| Crystal | Symmetry | Theory | Remark | E$_{mix}$ (ref. LiSrAs and AgSrAs, both P4/nmm) [meV/atom] |
|---|---|---|---|---|
| LiAgSr$_2$As$_2$ | P$\bar{4}$m2 | AM05 | doubtful: it includes the strain energy of another functional's geometry | -19.23 |